First-principles data

## rhombohedral ZrTaC2 (No. 166), (2,2) superlattice
rMS-RPBEl results
atomic volume: 12.0 Å3/atom

## orthorhombic LuNiAl2 (No. 63)
r2SCAN meta-GGA results
density: 7.121 g/cm^3
nearest-neighbor distance averaged over all atoms: 2.511 angstrom
length of lattice vector a: 4.009 angstrom
b: 9.873 angstrom
cell length c: 6.778 angstrom
avg. distance from Lu to its 13 NNs: 3.061 angstrom